First-principles data

According to PBEsol + Landauer transport, the (112) symmetric tilt grain boundary about the [1-10] axis in θ-CuAl2, with Mn replacing Al (areal solute density 1.21 atoms/nm²) (remark: the same calculation in r2SCAN missed its lab check on pure metals' clean boundaries; may include another fault beside the boundary; a lower structure may exist; what a magnetic solute adds depends strongly on the functional; may not be converged) has a spin-up specific resistance of 1.10 fΩ m² and a spin-resolved specific resistance (spin down) of 1.40 fΩ m².
According to PBEsol + Landauer transport, a C11b MoSi2 bicrystal with Mn-for-Si substitution at its (112)[1-10] symmetric tilt boundary (areal solute density 1.22 atoms/nm²) (remark: the same calculation in r2SCAN missed its lab check on pure metals' clean boundaries; the functionals differ widely on the added resistance; what a magnetic solute adds depends strongly on the functional; the functionals differ on the solute's moment; may not be converged; sensitive to the cell, as the crystal has few channels) has a spin-up specific resistance of 89.9 fΩ m² and a spin-resolved specific resistance (spin down) of 28.5 fΩ m².
At the r2SCAN + Landauer transport level, Co solute at the Ir Σ5(210)[001] STGB (fcc) (occupying Ir lattice sites, 1.21 solutes per nm²) (remark: this method missed its lab check on pure metals' clean boundaries; what a magnetic solute adds depends strongly on the functional; may not be converged) shows a spin-up specific resistance of 1.06 fΩ m² and a spin-resolved specific resistance (spin down) of 1.01 fΩ m².
According to PBEsol + Landauer transport, Co solute at the Cu Σ5(210)[001] STGB (fcc) (occupying Cu lattice sites, 7.0 solutes per nm²) (remark: the same calculation in r2SCAN missed its lab check on pure metals' clean boundaries; the solute hardly binds there; the solute's site lies off the boundary plane; the functionals differ widely on the added resistance; what a magnetic solute adds depends strongly on the functional) has a spin-up specific resistance of 0.402 fΩ m² and a spin-resolved specific resistance (spin down) of 3.21 fΩ m².
According to PBEsol + Landauer transport, the Σ3 (111) symmetric tilt grain boundary about the [1-10] axis in CsCl-type RuAl, with Mn substituting for Al (areal solute density 3.24 atoms/nm²) (remark: the same calculation in r2SCAN missed its lab check on pure metals' clean boundaries; the solute hardly binds there; the solute's site lies off the boundary plane; what a magnetic solute adds depends strongly on the functional; may not be converged) has a spin-up specific resistance of 3.48 fΩ m² and a spin-resolved specific resistance (spin down) of 3.07 fΩ m².
At the PBEsol + Landauer transport level, Ni solute at the Rh Σ5(210)[001] STGB (fcc) (occupying Rh lattice sites, 1.24 solutes per nm²) (remark: the same calculation in r2SCAN missed its lab check on pure metals' clean boundaries; what a magnetic solute adds depends strongly on the functional; the functionals differ on the solute's moment; may not be converged; its magnetic state is unsure) shows a spin-up specific resistance of 0.697 fΩ m² and a spin-resolved specific resistance (spin down) of 0.697 fΩ m².
According to LDA + Landauer transport, Co substituting for Si at the Σ11 (113)[1-10] symmetric tilt grain boundary in fluorite CoSi2 (2.13 solute atoms per nm²) (remark: the same calculation in r2SCAN missed its lab check on pure metals' clean boundaries; what a magnetic solute adds depends strongly on the functional; the functionals differ on the solute's moment; may not be converged; its magnetic state is unsure) has a spin-up specific resistance of 2.97 fΩ m² and a spin-resolved specific resistance (spin down) of 2.97 fΩ m².
According to r2SCAN + Landauer transport, the Σ11 (113) twin boundary in B20 CoSi (remark: this method missed its lab check on pure metals' clean boundaries; sensitive to the cell, as the crystal has few channels; may not be converged) has a spin-up specific resistance of 117 fΩ m² and a spin-resolved specific resistance (spin down) of 81.9 fΩ m².
According to r2SCAN + Landauer transport, the bcc Mo(110) / about 7 Å of melt-quenched MoO2 / hcp Ru(0001) junction (the lowest in energy of 3 small samples, listed from the bottom up, matched at 14:15 surface cells, strained by up to 1.4%, each crystal's close-packed rows turned from the last one's by 11°) (remark: this method missed its lab check on sharp joins of pure metals; a learned potential made the glass; the film has reacted with the leads) has a spin-up specific resistance of 19.3 fΩ m² and a spin-resolved specific resistance (spin down) of 17.2 fΩ m².
According to LDA + Landauer transport, the MnP-type NiSi (110) twin boundary with Mn in place of Si (areal solute density 1.47 atoms/nm²) (remark: the same calculation in r2SCAN missed its lab check on pure metals' clean boundaries; what a magnetic solute adds depends strongly on the functional; may not be converged) has a spin-up specific resistance of 2.55 fΩ m² and a spin-resolved specific resistance (spin down) of 2.69 fΩ m².
At the LDA + Landauer transport level, Co at the Σ9 (114)[1-10] symmetric tilt boundary in body-centred cubic W (occupying W lattice sites, 1.17 solutes per nm²) (remark: the same calculation in r2SCAN missed its lab check on pure metals' clean boundaries; the functionals differ widely on the added resistance; what a magnetic solute adds depends strongly on the functional; the functionals differ on the solute's moment; may not be converged; its magnetic state is unsure) shows a spin-up specific resistance of 2.51 fΩ m² and a spin-resolved specific resistance (spin down) of 2.51 fΩ m².
At the r2SCAN + Landauer transport level, Mn solute at the (11-21)[1-100] STGB in hcp Ru (occupying Ru lattice sites, 4.77 solutes per nm²) (remark: this method missed its lab check on pure metals' clean boundaries; the functionals differ widely on the added resistance; what a magnetic solute adds depends strongly on the functional; may not be converged) shows a spin-up specific resistance of 0.904 fΩ m² and a spin-resolved specific resistance (spin down) of 1.27 fΩ m².
At the PBEsol + Landauer transport level, the B20 CoSi(001) / one sheet of graphene / B20 CoSi(001) junction (stacking order bottom→top, 4:15:4 surface-cell matching, strains up to 1.5%, each layer's close-packed direction rotated by 7°, then 7°, relative to the one beneath, sheet aligned by its zigzag rows) (remark: the same calculation in r2SCAN missed its lab check on sharp joins of pure metals; an idealized interface; sensitive to the cell, as the crystal has few channels; its magnetic state is unsure; a lower structure may exist) shows a spin-up specific resistance of 1600 fΩ m² and a spin-resolved specific resistance (spin down) of 1620 fΩ m².
According to r2SCAN + Landauer transport, the L10 TiAl(101) / 7 atomic planes of Ta-terminated rock-salt TaN(111) / L10 TiAl(101) junction (written from the bottom layer up, lattice-matched with 8:13:8 surface cells, strains up to 1.2%, close-packed rows misoriented by 14° at the lower interface and 14° at the upper, upper lead in the same crystal orientation as the lower) (remark: this method missed its lab check on sharp joins of pure metals; an idealized interface; may not be converged; its magnetic state is unsure; a lower electronic state may exist) has a spin-up specific resistance of 9.65 fΩ m² and a spin-resolved specific resistance (spin down) of 9.52 fΩ m².
According to PBEsol + Landauer transport, the MnP-type NiSi(010) / 4 atomic planes of hcp Ti(0001) / bcc W(110) junction (bottom-to-top order, 3:12:13 commensurate interface supercell (surface cells per layer), max. strain 2.9%, layer-to-layer twist of close-packed rows 13°, then 0°) (remark: the same calculation in r2SCAN missed its lab check on sharp joins of pure metals; an idealized interface; its magnetic state is unsure) has a spin-up specific resistance of 8.55 fΩ m² and a spin-resolved specific resistance (spin down) of 8.55 fΩ m².
According to PBEsol + Landauer transport, the Σ3 (111) symmetric tilt grain boundary about the [1-10] axis in CsCl-type NiAl, with Mn substituting for Al (areal solute density 7.04 atoms/nm²) (remark: the same calculation in r2SCAN missed its lab check on pure metals' clean boundaries; what a magnetic solute adds depends strongly on the functional; may not be converged) has a spin-up specific resistance of 1.44 fΩ m² and a spin-resolved specific resistance (spin down) of 5.89 fΩ m².